Calculated properties

| formula | case | functional | remark | net Mo gain per ALD cycle at a substrate temperature of 200 °C [atoms/nm²] | net Si gain per ALD cycle at a substrate temperature of 200 °C [atoms/nm²] | net Mo gain per ALD cycle at a substrate temperature of 300 °C [atoms/nm²] | net Si gain per ALD cycle at a substrate temperature of 300 °C [atoms/nm²] | net Mo gain per ALD cycle at a substrate temperature of 400 °C [atoms/nm²] | net Si gain per ALD cycle at a substrate temperature of 400 °C [atoms/nm²] |
|---|---|---|---|---|---|---|---|---|---|
| thermal ALD of MoSi2 on Si-terminated hexagonal MoSi2(10-11) from MoI4, then SiCl4, then H2 | doses: 10 Pa for 2 s then 100 Pa for 10 s then 100 Pa for 10 s, with 5 s purges | a mean-field microkinetic model on RPBE//rev-vdW-DF2 (worse than guessing on published processes) | this model missed its lab check; growth from the precursor alone may be false; saturation is unsure, as dense layers rebuild the surface; unlimited, CVD-like growth from an endless supply of gas, off the film's composition | 0.61 | 0.00 | 23 | 0.00 | 340 | 0.00 |